{"compound": "Au₂ZnGa₂", "space_group": "P3̄m1", "system": "(0001) surface plane, film thickness 5.3 Å", "method": "r2SCAN", "density of states within about 0.2 eV of the Fermi energy [states/eV per atom]": 0.471}
{"compound": "MgVGe", "space_group": "P4/nmm", "method": "PBEsol", "density of states within about 0.4 eV of the Fermi energy [states/eV per atom]": 0.541}
{"compound": "RhAuCu₂", "space_group": "P4/mmm", "system": "(110) surface plane, film thickness 7.8 Å", "method": "rVV10", "electron work function [eV]": 5.25}
{"compound": "Nb₃TeCl₇", "system": "neutral vacancy on the Cl sublattice (V_Cl) (site 2 of 3) in a sheet, cell size N_atoms = 33", "method": "HSE12", "remark": "doubtful: differences from other cells or methods may come from unequal k-meshes, smearings or other settings", "calculated maximum gap around the Fermi energy [eV]": 0.587, "calculated highest occupied to lowest unoccupied eigenvalue gap [eV]": 0.587, "largest local magnetic moment (spin contribution) [μ_B]": 0.511}